With HSE06, we obtain for Zn$_{Ge}$ (5-fold site) in orthorhombic lanthanum scandium rhodium germanide La$_{2}$ScRh$_{4}$Ge$_{3}$ (space group C222) (1 of 9 replaced) (remark: doubtful: this method may have relaxed the cell to another structure than the given one) a substitution energy E$_{sub}$ of 1.20 eV.

Calculations on Y2NO (space group R-3m) with PBEsol yield a volume per atom of 13.9 Å³ per atom.

With HSE06, we obtain for Ag$_{Ge}$ in eulytite-type bismuth germanate (1 of 6 replaced) a computed maximum gap around the Fermi energy of 2.704 eV, a computed energy separation between the highest filled and lowest empty states of 0.000 eV, a net spin magnetic moment per cell of 1 μB and a maximum spin magnetic moment on a single atom of 0.077 μB. In the lab, undoped Bi4Ge3O12 (eulytite, I-43d) shows a band gap of 4.1 eV (298 K, approximate value).

Calculations on tetragonal intermetallic Pt$_{2}$NiAg(1 1 0) (space group P4/mmm) (5.8 Å thick film) with r2SCAN yield a computed band gap E$_{g}$ of 0.00 eV.

Calculations on neutral Ge$_{i}$ in monoclinic ordered Sn$_{0.125}$Ge$_{0.8125}$Si$_{0.0625}$ (space group Cm) (32-atom supercell, elemental reference states) with AM05 (remark: doubtful: it includes the strain energy of another functional's geometry) yield an E$_{f}$ of 2.86 eV.

With WC, we obtain for cubic tin platinum germanide SnPtGe (space group F$\bar{4}$3m) (remark: doubtful: it includes the strain energy of another functional's geometry) an E$_{form}$ of -0.39 eV atom⁻¹.

Calculations on neutral Ir$_{V}$ in tetragonal intermetallic VWIr$_{2}$ (space group P4/mmm) (32-atom supercell, elemental reference states) with HSE06 (remark: doubtful: it includes the strain energy of another functional's geometry) yield an E$_{f}$ of 0.11 eV.

Calculations on Fe2Ge (space group P-62m) with PBEsol yield an E$_{form}$ of -0.12 eV atom⁻¹.

With HSE06, we obtain for Al substituting for Si in La2Fe2GeSi (space group P4mm) (1 in 4) an electronic DOS in a window of about ±0.4 eV centered on the Fermi energy of 0.653 states/eV per atom.

Calculations on a two-dimensional crystal of hexagonal tin zinc selenide SnZnSe$_{2}$ (space group P6$_{3}$mc) (3 ML) with r2SCAN (remark: doubtful) yield an E$_{vac}$ − E$_{CBM}$ of 6.40 eV.

Calculations on a two-dimensional crystal of PtSe$_{2}$ (platinum diselenide) with optPBE-vdW yield an E$_{vac}$ − E$_{VBM}$ of 5.87 eV.

Calculations on rhombohedral Al$_{2}$Ga$_{2}$NP$_{3}$(11$\bar{2}$0) (space group R3m) (9.2 Å thick film) with mBEEF (remark: doubtful: it includes the strain energy of another functional's geometry) yield a surface energy γ of 0.44 J/m^2.

Calculations on a neutral Li-on-La antisite in LiLa2RuO6 (space group P21/c) (40-atom cell) with r2SCAN (remark: not the ground state) yield a net spin magnetic moment per cell of 10 μB and a maximum spin magnetic moment on a single atom of 1.626 μB.

With HSE06, we obtain for the (100) surface of HfCoSi2 (space group Cmcm) (9.3 Å film) a computed band gap E$_{g}$ of 0.00 eV.

With r2SCAN, we obtain for Ga$_{In}$ (site 2 of 2) in rhombohedral Al$_{3}$As$_{4}$In$_{2}$P (space group R3m) (1 of 8 replaced) a unit-cell edge length a of 4.089 angstrom, a lattice parameter c of 50.21 angstrom, an average bond length at the dopant site (4 nearest neighbors) of 2.443 angstrom and a ΔV/V (per-atom volumes) of -1.171 %.

With r2SCAN, we obtain for Si$_{Ga}$ in tetragonal intermetallic WNi$_{6}$Ga (space group P4/mmm) (1 of 4 replaced) an electronic DOS in a window of about ±0.4 eV centered on the Fermi energy of 0.731 states/eV per atom.